Be2GeSiAs4 in Pc was studied in r²SCAN+rVV10, where its elastic shear modulus equals 61 GPa and its elastic modulus (E) equals 147 GPa. Within r²SCAN+rVV10, Li7O2Cl3 in I4/mmm is found to have an elastic shear modulus of 35 GPa and an elastic modulus (E) of 85 GPa. Within r²SCAN+rVV10, monoclinic KNaHfGeO5 in P2_1 is found to have an elastic shear modulus of 43 GPa and an elastic modulus (E) of 112 GPa. KTcO3 in Pm-3m was studied in r²SCAN+rVV10, where its elastic shear modulus equals 126 GPa and its elastic modulus (E) equals 315 GPa. hexagonal Ta4CN3 in P6_3/mmc was studied in GGA-PBEsol, where its elastic shear modulus equals 230 GPa and its elastic modulus (E) equals 567 GPa. orthorhombic K2SrCu4O8 in Immm was studied in r²SCAN, where its elastic shear modulus equals 22 GPa and its elastic modulus (E) equals 59 GPa. orthorhombic LuMg2 in Cmcm was studied in r²SCAN, where its elastic shear modulus equals 27 GPa and its elastic modulus (E) equals 68 GPa. Within r²SCAN, tetragonal Sr11Ge4N6 in P4/nbm is found to have an elastic shear modulus of 33 GPa and an elastic modulus (E) of 80 GPa. Within r²SCAN, cubic ScHfAu2 in Fm-3m is found to have an elastic shear modulus of 32 GPa and an elastic modulus (E) of 90 GPa. Within GGA-PBEsol, Cu3Ta2O8 in P-1 is found to have an elastic shear modulus of 51 GPa and an elastic modulus (E) of 134 GPa. Within GGA-PBEsol, Mg8OsAu8Sn10 in I-4m2 is found to have an elastic shear modulus of 28 GPa and an elastic modulus (E) of 75 GPa. Within r²SCAN, trigonal ThRu2P2 in P3_221 is found to have an elastic shear modulus of 69 GPa and an elastic modulus (E) of 183 GPa.